DFT results

r²SCAN gives monoclinic Li4Sr3Ti2N6 (C2/m) a magnetic moment of 0.0 μ_B/atom.
r²SCAN+rVV10 predicts that rhombohedral barium fluosilicate (BaSiF6) (R-3m) has a magnetic moment of 0.0 μ_B/atom.
r²SCAN predicts that CaYNiH5 (Ama2) has a magnetic moment of 0.0 μ_B/atom.
r²SCAN predicts that monoclinic CaCd(SeCN)4 (C2) has a magnetic moment of 0.0 μ_B/atom.
r²SCAN+rVV10 gives cubic ThTiBr8 (P-43m) a magnetic moment of 0.0 μ_B/atom.
r²SCAN+D4 predicts that Li3CuS2 (Ibam) has a magnetic moment of 0.0 μ_B/atom.
r²SCAN+rVV10 predicts that NaCa2ScO4 (Cmmm) has a magnetic moment of 0.0 μ_B/atom.
r²SCAN predicts that rhombohedral gallium(III) fluoride (GaF3) (R-3c) has a magnetic moment of 0.0 μ_B/atom.
r²SCAN predicts that triclinic CsHS2O7 (P-1) has a magnetic moment of 0.0 μ_B/atom.
r²SCAN gives tetragonal Li2SiP2 (P-4m2) a magnetic moment of 0.0 μ_B/atom.
r²SCAN gives tetragonal RbSc2NTe2 (P4/mmm) a magnetic moment of 0.0 μ_B/atom.
r²SCAN predicts that cubic Rb2PtH6 (Fm-3m) has a magnetic moment of 0.0 μ_B/atom.
r²SCAN+rVV10 predicts that RbI2Br (Cm) has a magnetic moment of 0.0 μ_B/atom.
r²SCAN predicts that cubic Pt4Be3 (Im-3m) has a magnetic moment of 0.0 μ_B/atom.
r²SCAN gives chalcopyrite copper thiogallate a magnetic moment of 0.0 μ_B/atom.
rev-vdW-DF2 predicts that BiSb3O6 (Cm) has a magnetic moment of 0.0 μ_B/atom.